| compound | space group | theory | largest persistent d-electron local moment in the paramagnet [μB] | maximum short-time (τ = 0) d-shell moment [μB] | quasiparticle mass enhancement 1/Z |
|---|---|---|---|---|---|
| Co2NiRu3 | P3m1 | PBEsol+DMFT | 0.967 | 1.687 | 2.065 |